- Sn3CGe2 (I-4m2), +4.5% uniaxial strain along [110], other dimensions held: PET-OMAD-S (machine-learned potential) E(ε) − E(0) 13.78 meV per atom, applied uniaxial stress (σ > 0 for tension) 4.087 GPa
- orthorhombic FeS2, (001) plane strained biaxially by +3%, remaining dimensions unchanged: LDA E(ε) − E(0) 28.88 meV per atom, mean biaxial stress (tension positive) 11.67 GPa
- ordered Ge0.25Si0.75 (Pm, No. 6), (001) plane strained biaxially by -1.5%: MACE-MPA-0 (machine-learned potential) E(ε) − E(0) 5.614 meV per atom, mean biaxial stress (tension positive) -2.910 GPa
- rutile SnO2, (001) plane strained biaxially by +2%: PBE E(ε) − E(0) 7.283 meV per atom, mean biaxial stress (tension positive) 4.831 GPa
- PdPtCo2O4 (C2/m), -1.5% biaxial strain in the (100) plane: PET-OMAD-S (machine-learned potential) E(ε) − E(0) 5.705 meV per atom, mean biaxial stress (tension positive) -6.234 GPa
- beta-Si3N4, (10-10) plane strained biaxially by -0.8%: MACE-MPA-0 (machine-learned potential) E(ε) − E(0) 2.040 meV per atom, mean biaxial stress (tension positive) -3.905 GPa
- ordered Ge0.5Si0.5O2 (Cmmm, No. 65), +1% [100] uniaxial strain: MACE-MPA-0 (machine-learned potential) E(ε) − E(0) 1.209 meV per atom, applied uniaxial stress (σ > 0 for tension) 4.329 GPa
- Sr2Hf7O16 (R-3), -2.25% biaxial strain in the (0001) plane, other dimensions held: MACE-MPA-0 (machine-learned potential) E(ε) − E(0) 18.46 meV per atom, mean biaxial stress (tension positive) -10.94 GPa
- Ta2WCN2 (Pm), +2.4% biaxial strain in the (010) plane: PET-MAD-S 1.6 (machine-learned potential) E(ε) − E(0) 24.87 meV per atom, mean biaxial stress (tension positive) 14.54 GPa
- Al3InPAs3 (Pm, No. 6), -2.4% strain along [001], no Poisson relaxation: PET-OMat-S (machine-learned potential) E(ε) − E(0) 5.124 meV per atom, applied uniaxial stress (σ > 0 for tension) -2.879 GPa
- cubic CdS (F-43m, No. 216), -2% [001] uniaxial strain: Stillinger-Weber (force field) E(ε) − E(0) 2.773 meV per atom, applied uniaxial stress (σ > 0 for tension) -1.776 GPa
- Ga (Cmce, No. 64), (100) plane strained biaxially by -1%: PBEsol (remark: doubtful: the k-mesh, or the interpolation on it, may be too coarse) E(ε) − E(0) 1.284 meV per atom, mean biaxial stress (tension positive) -1.222 GPa